With PBEsol, we obtain for the band of the Si-P stretch of PH2 bonded to Si (mixed with the motion of the slab's own bonds; one mode per cell) at the reacting site after the step PH3(g) → PH2* + H* (at the two atoms of one dimer (bare Si and bare Si)) on clean Si(001)-2×1 (2.4 nm² cell) (remark: the product may have lower forms) a harmonic frequency of 454 cm⁻¹.